Crystal	Symmetry	Method	Remark	ΔEf [eV/atom]
PbSnBeMgP4	Aem2, orthorhombic	PET-OMAD-S+D3(BJ) (machine-learned potential)	-	-0.06
Ta2BaSb2O11	Cm, monoclinic	vdW-DF-cx	doubtful: it includes the strain energy of another functional's geometry	-2.16
NbZrInC	P-3m1	GGA-PBEsol	-	-0.64
GaCr2Ta	P4/mmm, tetragonal	WC	-	0.01
Ga2In3PSb4	Imm2, orthorhombic	DFT-LDA	doubtful: it includes the strain energy of another functional's geometry	-0.09
InMg3Te4	Cmmm, orthorhombic	PET-OMat-S (machine-learned potential)	-	-0.66
Ni6Pt5PdRu2Mn2	Fmm2, orthorhombic	BEEF-vdW	doubtful: it includes the strain energy of another functional's geometry	-0.09
FeCeGe2	Cmcm, orthorhombic	PET-OMat-S (machine-learned potential)	-	-0.51
SrIn2SnO6	R-3	r2SCAN meta-GGA	-	-2.13
MgCaLi2Cl6	R3, rhombohedral	PBEsol+D3(BJ)	-	-2.16
Al5InNSb5	P3m1, trigonal	TPSS	doubtful: it includes the strain energy of another functional's geometry	0.02
As4S3	R-3m, rhombohedral	DFT-LDA	doubtful: it relaxed to a cell whose proportions differ from the given one's by over 8%	-0.20